formula  symmetry  system  method  E$_{surf}$ [J/m²]
NbMo  P4/nmm  (100) facet, t$_{film}$ = 9.0 Å  r2SCAN+SOC  2.66